r²SCAN+rVV10 shifted to the HSE06 gap gives Sr3Pm2UP6 (C2/m) a long-wavelength index of refraction of 3.37, an electronic contribution to the dielectric constant of 11.4, a n(589 nm) of 3.85, an optical anisotropy Δn in the long-wavelength limit of 0.258, a refractive-index anisotropy at 589 nm of 0.997 and a photon energy at which the direct absorption coefficient reaches 1 μm⁻¹ of 1.30 eV.